Calculated properties

[PBEsol] Se3S [No. 229]: volume per atom = 20.4 Å³ per atom
[r²SCAN] zinc-blende germanium carbide [No. 216]: maximum phonon frequency at Γ (simulation cell) = 775.2 1/cm, mixing enthalpy (reference states: Ge and C, both in space group Fd-3m) = 317.4 meV per atom
[HSE06@PBE] ditantalum pentoxide(010) slab [No. 59], 13.0 Å film: computed electronic band gap = 2.88 eV; vs experiment: bulk Ta2O5 (phase not stated): band gap 4.2 eV (300 K)
[HSEsol] GeSiN2O(100) slab [No. 4], 4.8 Å film: IP = 7.84 eV